Simulation summary

compound & symmetry & system & measured & method & hole conductivity effective mass (directional harmonic mean) [m_0] \\
\hline
2H β-GaSe & - & - & hole mass = 0.2 m_e (hexagonal, along c) & PBE+D3(BJ) & 0.216 \\
Ga2B3N3P2 & Cm, no. 8 & P = 5 GPa & - & GGA-PBE & 0.372 \\